Simulation summary

At the r²SCAN level, Ag12Al5Zn [P-62m, No. 189] shows an average DOS within approximately ±0.4 eV of the Fermi level of 0.200 states/eV per atom.